When MgAc2N2I2 [I4/mmm] is calculated with r2SCAN+rVV10 shifted to the HSE06 gap, the index of refraction at 589 nm for light polarized perpendicular to the c-axis is 2.43 and the refractive index at 589 nm for light polarized along c is 2.53.
We ran r²SCAN on Zn4PdSc5 [P4/mmm] and found that its shear modulus of elasticity is 48.6 GPa, its elastic modulus is 123 GPa, its Poisson's ratio is 0.27, its D_calc is 5.36 g/cm3, its modulus of hydrostatic compression is 88.4 GPa and its universal anisotropic index is 0.81.
When ScSbTe [I4/mmm] is calculated with r2SCAN+rVV10, the interband contribution to ε_2 at 3 eV is 18 and the interband contribution to ε_2 at 5 eV is 7.4.
We ran r²SCAN on BiGa5Mg6 [Cmmm] and found that its interband contribution to ε_2 at 0.5 eV is 80, its interband contribution to ε_2 at 0.75 eV is 61, its interband contribution to ε_2 at 1 eV is 36, its interband contribution to ε_2 at 1.25 eV is 18, its interband contribution to ε_2 at 1.5 eV is 12 and its interband contribution to ε_2 at 2 eV is 18.